crystal & symmetry & case & functional & remark & result \\
\hline
rock-salt PbTe & Fm-3m & -2% uniaxial strain along [001] & GGA-PBE & - & lowest optical phonon at the zone centre (negative if imaginary) 21.79 cm⁻¹ \\
Ag$_{3}$CuIn$_{2}$Sn$_{2}$ & Pm & +0.8% (100) biaxial strain & GGA-PBE & - & density of states within about 0.2 eV of the Fermi level 0.391 states/eV per atom; mean in-plane stress, positive in tension 0.445 GPa \\
HgZnSTe & P3m1 & - & MACE-MPA-0 (machine-learned potential) & - & shear modulus (Hill average) 17.00 GPa; Young's modulus (Hill average) 45.29 GPa; elastic constant C11 66.61 GPa; elastic constant C12 34.43 GPa; elastic constant C13 28.42 GPa; elastic constant C33 91.73 GPa \\
MgCd$_{2}$SSe$_{2}$ & Imm2 & - & LDA & doubtful & lowest optical phonon at the zone centre (negative if imaginary) 43.60 cm⁻¹ \\